The reaction O-Si(OEt)3* + O → O-Si(OEt)2(OCHMe)* + OH (hydrogen abstraction by a radical; following O-H* + Si(OEt)4 → O-Si(OEt)3* + EtOH; the grafted Si is bonded to one O of the surface) on (101)-oriented alpha-cristobalite SiO2 with a silanol number of 4.9 OH/nm2 (all single silanols) (periodic cell with a 1.63 nm² cross section) was studied in rev-vdW-DF2//r²SCAN+rVV10 (remark: not checked against measurements), where its ΔE from infinitely separated reactants to infinitely separated products equals -0.34 eV, its reaction energy from isolated reactants to adsorbed products (before desorption) equals -0.56 eV and its desorption energy E_des of the gaseous product equals 0.22 eV.
Ir_i at the 1/2⟨110⟩ 60° dislocation in Ir (Fm-3m) (dislocation with b = 1/2⟨110⟩ lying along ⟨110⟩ in the (111) slip plane, defect–image distance 8.1 Å along the line) was studied in DFT (PBEsol), where its core-centre distance of the minimum-energy site equals 1.2 Å.
the net reaction W(CH3)6(gas) + 3 CH3OH(gas) → W(solid) + 3 HCHO(gas) + 6 CH4(gas) was studied in RPBE//rev-vdW-DF2 (remark: this method missed its lab check, putting depositions too far uphill), where its electronic reaction energy ΔEr equals -4.56 eV, its reaction free energy at 200 °C with each gas at 1 bar equals -7.98 eV, its reaction free energy at 300 °C with each gas at 1 bar equals -8.60 eV and its reaction free energy at 400 °C with each gas at 1 bar equals -9.22 eV.
Within PBEsol ΔSCF on r²SCAN+rVV10 geometries, a surface Ni atom (bonded to 9 Ni, and to C and Co of the adsorbate; 0.1 Å above the adsorbate-free surface's top heavy atom) beside the adsorbed product of the step CoCp(CO)2 → Co(C5H5)(CO)* + CO* on clean Ni(111) surface (1.20 nm⁻² coverage) (remark: its lab check passed, but had no case like this; the product may have lower forms; about the mean of a spin-split line) is found to have a Ni 2p3/2 chemical shift referenced to the substrate's own Ni 2p3/2 line of 0.09 eV.
A pair made of a magnesium dopant on a gallium site and a phosphorus vacancy in zinc blende GaP (F-43m) (charge -3, spin 1/2, about Cs symmetry, nucleus: Ga with 4 P at 2.35 to 2.38 Å, 4.17 Å from the atom with the most spin, mean of 2 alike) was studied in PBEsol on HSE06 geometries, where its N↑ − N↓ in the atom's Voronoi cell equals 0.026 electrons.
Within hybrid DFT (HSE06), a pair made of an arsenic dopant on a germanium site and a silicon dopant on a germanium site in tetragonal GeO2 (global-minimum configuration found for each charge state) (remark: not checked against measurements) is found to have a lowest principal value of the force dipole tensor at defect charge q = -1, Fermi level at the top of the valence band (positive when it dilates the crystal) of 2.8 eV, an intermediate principal component of the defect elastic dipole in charge state -1, Fermi energy at the valence-band maximum, positive for a defect that expands the host of 13.3 eV and a highest elastic dipole principal value for the defect with charge -1, Fermi level at the top of the valence band (expansion positive) of 13.4 eV.
Within DFT (PBEsol), the band of the antisymmetric C-H stretch of CH3 bonded to N (mixed with the C-H stretch of CH3 bonded to N; the 3rd highest in wavenumber of 3 such; 2 modes per cell) at the reacting site after the step Hf(NMe2)4 → Hf(NMe2)3* + NMe2* on bare AlN(10-10) surface (lateral cell size 0.9 nm²) (remark: the product may have lower forms) is found to have an intensity-weighted average harmonic wavenumber of 2879 cm^-1.
An O atom (neighbours Ga at 1.85 Å (which has 4 O), Ga at 1.88 Å (4 O), Ga at 1.88 Å (2 O); 2.6 Å from the defect) at an O vacancy holding one H (charge 0; as H on metal; the missing O was bonded to 3 Ga; nearest metals Ga at 1.9 Å, Ga at 2.2 Å, Ga at 2.3 Å, Ga at 3.0 Å and Ga at 3.5 Å) in amorphous Ga2O3 was studied in HSE06 on r²SCAN geometries (remark: a learned potential made the glass; this form is never the stable one in HSE06), where its Ns↑ − Ns↓ in the atom's PAW sphere equals 0.009 electrons and its α minus β p-electron population in the atom's PAW sphere equals 0.044 electrons.
The tantalum interstitial in zinc blende GaAs (global-minimum configuration found for each charge state) was studied in DFT (r2SCAN), where its relaxation volume ΔV_rel of the 0 charge state equals 13.7 Å^3, its slope of the defect formation energy versus biaxial strain in the (001) plane (tensile positive) for charge state 0 equals -71 meV/%, its dE_f/dε for uniaxial stress ∥ [110] (ε > 0 in tension, q = 0, min. over orientations) equals -50 meV/% and its strain derivative of the defect formation energy for uniaxial stress along [110] (tensile strain positive), charge state 0, maximum over defect orientations equals -20 meV/%.
Within DFT (r2SCAN), an O atom (bonded to 1 In, 1 Ga and 2 Zn; 2.63 Å from the defect) at an O vacancy (charge 0; the missing O was bonded to 1 In, 1 Ga and 2 Zn; nearest metals Ga at 1.4 Å, Zn at 1.6 Å, Zn at 1.7 Å, In at 2.7 Å and Zn at 3.3 Å) in amorphous In-Ga-Zn oxide (In:Ga:Zn = 5:1:6) (remark: not checked against measurements; a learned potential made the glass; with the core hole its sign may differ) is found to have a ΔEB(O 1s, initial state) with respect to the pristine-film O average of 0.27 eV and a defect-induced initial-state shift in the O 1s binding energy of the same atom of 0.14 eV.
Within CCSD(T)//ωB97X-D3(BJ), the gas-phase dissociative electron attachment e⁻ + Ru(CO)(PMe3) → Ru(PMe3)⁻ + CO (remark: not checked against measurements; some of this molecule's thresholds have a large triples correction; a ground state's spin is unsure) is found to have a thermochemical threshold Eth(0 K) of 1.78 eV.
Within DFT (r2SCAN), an O atom (bonded to 2 In, 1 Ga and 1 Zn; 3.14 Å from the defect) at an O vacancy holding two H (charge 0; as two H on metals; the missing O was bonded to 1 In, 1 Ga and 2 Zn; nearest metals Zn at 1.9 Å, Zn at 2.0 Å, In at 2.2 Å, Ga at 2.3 Å and Ga at 3.6 Å) in amorphous 1:4:1 indium-gallium-zinc oxide (remark: not checked against measurements; a learned potential made the glass; includes a lasting rearrangement of the glass; with the core hole its sign may differ) is found to have a ΔEB(O 1s, initial state) with respect to the pristine-film O average of 0.45 eV and a defect-induced initial-state shift in the O 1s binding energy of the same atom of -0.07 eV.
An O atom (bonded to 4 Ga; 2.83 Å from the defect) at an O vacancy holding one H (charge -1; as H on metal; the missing O was bonded to 1 In and 2 Ga; nearest metals Ga at 1.4 Å, Ga at 1.6 Å, In at 2.4 Å, Ga at 2.8 Å and Ga at 3.4 Å) in amorphous InGaO_x (In/Ga = 1/5) was studied in DFT (r2SCAN) (remark: such values missed their lab check; a learned potential made the glass; metals trap two of the electrons, and in HSE06 such forms are almost never as stable as charge +1), where its ¹⁷O NMR quadrupolar coupling parameter C_Q equals 2.20 MHz and its quadrupole asymmetry parameter η equals 0.69.
Within DFT (r2SCAN), an ordered alloy with Te on 1 of 16 Mo sites in Mo (Im-3m) (neutral Mo15Te cell of symmetry Pm-3m) is found to have an average lattice parameter a referred to the host unit cell of 3.166 Å.
Pt on Si's site next to interstitial H in diamond cubic Si (Fd-3m) (in its lowest form at each charge) was studied in DD-r²SCAN, where its lowest principal value of the force dipole tensor at defect charge q = +1, Fermi level at the top of the valence band (positive when it dilates the crystal) equals -3.9 eV, its intermediate principal component of the defect elastic dipole in charge state +1, Fermi energy at the valence-band maximum, positive for a defect that expands the host equals -3.7 eV and its highest elastic dipole principal value for the defect with charge +1, Fermi level at the top of the valence band (expansion positive) equals 9.7 eV.
Within r²SCAN+rVV10, the reaction Al-O + NH3 → Al-NH2 + H-O of one molecule with one Al-O bond in amorphous Al3O3N (at one 1.98 Å bond picked for a low transition state, with the attacked Al bonded to 4 O and 1 N, and the leaving O to 3 Al at angles of 89° and 138° to the bond, with the molecule beside it, before it reacts) (remark: a learned potential made the glass; other bonds change too) is found to have an internuclear distance r between the attacked aluminum and the leaving oxygen of 2.05 Å, a distance from the molecule-derived N to the attacked Al site of 2.85 Å, a N–H distance (N from the molecule, H the transferred atom) of 1.02 Å and a distance between the leaving-group oxygen and the transferring hydrogen of 2.21 Å.
SiCl4 coadsorbed with a pre-existing acetylacetonate adlayer (1.9 acac per nm²) on a Ni/Si-terminated NiSi(111) slab (1.54 nm² cell, acac: acetylacetonate) was studied in r²SCAN+rVV10//rev-vdW-DF2 (remark: the same calculation in rev-vdW-DF2 missed its lab check on clean surfaces), where its surface binding energy of the adsorbate, Eb (negative if bound) equals -0.54 eV.
Within B2GP-PLYP-D3(BJ)//ωB97X-D3(BJ), the gas-phase dissociative electron attachment e⁻ + Te(NEtMe)2 → Te(NEtMe) + NEtMe⁻ (remark: not checked against measurements) is found to have a thermochemical threshold Eth(0 K) of 1.15 eV.
Within r²SCAN molecular dynamics, one impact of a neutral 25 eV Ar atom on WS2 monolayer (normal incidence, on a line 0.49 Å from S at the top and 1.42 Å from W 1.6 Å below the top, slab at 0 K, depth measured down from the highest host atom, negative above it) (remark: one trajectory, not a mean) is found to have a kinetic energy of the target slab 613.9 fs into the simulation of 4.03 eV.
A pair made of a lutetium dopant on a hafnium site and a lutetium dopant on a hafnium site in monoclinic HfO2 (M_tot = 0 μ_B at q = 0, M_tot = 1 μ_B at q = -1, metastable state at q = -1) was studied in DD-r²SCAN (remark: one charge is never the lowest (negative U)), where its charge-state transition level (0/-1) referenced to the VBM equals 1.73 eV and its charge-state transition level (0/-1) under the CBM equals 4.85 eV.
A pair made of a scandium dopant on a silicon site and a carbon interstitial in 4H-SiC (quasi-cubic Si site, spin moment 0 μB in charge state -1 and 1 μB in charge state -2) was studied in DFT (r2SCAN), where its ΔQ in the one-dimensional configuration coordinate diagram (-1/-2) equals 1.08 amu^½ Å and its maximum atomic displacement between charge states -1 and -2 equals 0.11 Å.
Interstitial Ar in WC (P-6m2) (another low site, Ar takes a site of C and pushes that atom out, Ar next to 6 W and 3 C, host C displaced off the lattice sites, 0.43 Å from the nearest ideal C site) was studied in DFT (r2SCAN), where its energy quantum of the softest of the three localised argon vibrations with the host held fixed equals 29 meV, its ħω_2 of Ar in the frozen host (ω1 ≤ ω2 ≤ ω3) equals 53 meV and its energy of the highest of the three local vibrational modes of Ar in a frozen host lattice equals 65 meV.
Within r²SCAN+rVV10 on rescaled r²SCAN geometries, interstitial N in Ti5Si3 (P63/mcm) (most stable site, N next to 6 Ti, N taken from NH3 with release of H2) (remark: not checked against measurements) is found to have a solution energy E_sol excluding zero-point energy of -3.07 eV and a solution energy including r2SCAN zero-point energy of -3.51 eV.
the gas-phase dissociation Cu(Me-amd)2 → Cu(Me-amd) + Me-amd (Me-amd: N,N'-dimethylacetamidinato) was studied in ωB97M-V//ωB97X-D3(BJ) (remark: not checked against measurements), where its ΔE_diss(0 K) equals 2.79 eV.
Within r²SCAN + T-matrix and Boltzmann transport, a manganese dopant on a gallium site in wurtzite GaN (P63mc) (charge state +2, 2 unpaired electrons, free-carrier scattering neglected, defect concentration 1 × 10²⁰ cm⁻³, directionally averaged) (remark: this method missed its lab check on dopants that give free carriers; the defect's scattering is probably a little low; leaves out scattering by the defect's spin or reorientation; the change in the bonds probably reaches beyond the atoms calculated) is found to have a lattice thermal conductivity κL at 200 K of 256 W m⁻¹ K⁻¹, a lattice thermal conductivity κL at 400 K of 115 W m⁻¹ K⁻¹ and a lattice thermal conductivity κL at 600 K of 77.3 W m⁻¹ K⁻¹.
The band of the O-H stretch of hydrogen-bonded OH bonded to two Zn (mixed with the O-H stretch of hydrogen-bonded OH bonded to In and Zn; one mode per cell) at the reacting site before the step O-H* + O-SiH2(NEt2)* → (O)2SiH2* + HNEt2 (earlier: SiH2(NEt2)2 binds at O-H and loses NEt2 as HNEt2) on a-InGaZnO4 surface at a coverage of 6.9 OH/nm² (lateral cell size 1.2 nm²) was studied in r²SCAN+rVV10 (remark: one small patch, and a learned potential made the glass), where its bond length averaged over the stretching bonds equals 0.971 Å, its longitudinal interatomic force constant (Cartesian IFC) of the bond equals 45.8 eV/Å², its weight of the assigned motion in the band equals 55 % and its H-bond contact distance between H and O equals 2.19 Å.
A free-standing [100] NW (diameter 0.64 nm) of PdSi (Pnma) (modeled as a periodic Pd6Si6 cell of 12 atoms) was studied in DFT (r2SCAN), where its smeared DOS at EF (Fermi level inside the gap) equals 0.500 states/(eV atom).
BaZrO3 (perovskite, 8 f.u. cell, 1 Ge in place of Zr) (stress-free, space group Pm-3m) was studied in r²SCAN+rVV10 (remark: not checked against measurements; its symmetry isn't settled), where its average bond length dav of Ba equals 2.940 Å, its min. Ba bond length equals 2.904 Å, its effective CN of Ba atoms equals 12.0, its maximum barium offset with respect to its site in the ideal structure equals 0.05 Å, its average bond length dav of Zr equals 2.091 Å and its min. Zr bond length equals 2.069 Å.
Ni on Y's site in cubic Y2O3 (Ia-3) (charge -2, spin 1/2, on the Y site with 6 O at a mean 2.28 Å, about C1 symmetry, nucleus: O with 1 Ni at 2.06 Å and 3 Y at 2.22 to 2.29 Å, 2.06 Å from the atom with the most spin) was studied in hybrid DFT (HSE06), where its ¹⁷O principal hyperfine coupling constant (smallest in magnitude) equals -18.8 MHz, its ¹⁷O A-tensor eigenvalue of intermediate magnitude equals -19.1 MHz, its largest-magnitude principal value of the ¹⁷O hyperfine tensor equals -31.7 MHz and its core contribution to the ¹⁷O Fermi contact term equals 2.27 MHz.
A C atom (in C12H31MoN4, which has no bond to the surface; bonded to 3 H and N; C-N 1.45 Å) of reacted Mo(NtBu)2(NMe2)2 (turned into C12H31MoN4 (with H from the slab, with no bond to the surface)) on H/Ru(0001) (1 ML, fcc hollow) (0.63 nm⁻² coverage) was studied in r²SCAN ΔSCF on r²SCAN+rVV10 geometries (remark: its lab check passed, but had no case like this; other products may be lower; a charge-transfer final state, so the main line may lie higher), where its EB(C 1s) (EF = 0, calibrated to one experimental line) equals 285.92 eV.
Within r²SCAN+rVV10//rev-vdW-DF2, the reaction CH3CH(CH3)OH* → CH3CH(CH2)OH* + H* on Rh(111) precovered with 1.3 hfac per nm² (1.57 nm² cell, hfac: hexafluoroacetylacetonate) (remark: the same calculation in rev-vdW-DF2 missed its lab check on clean surfaces' barriers; the slab's lower magnetic state isn't used; the clean surface's cell may differ in width) is found to have a transition-state energy relative to that on the clean surface, both referenced to the gas phase of -0.60 eV.
Within RPBE//rev-vdW-DF2, the reaction Si2H6* → SiH3SiH2* + H* on Si-terminated CoSi2(111) precovered with 5.4 SiCl per nm² (simulation cell of 1.12 nm² in the surface plane) (remark: an adsorbed state may be short-lived) is found to have a reverse barrier referenced to the products adsorbed separately of 1.17 eV.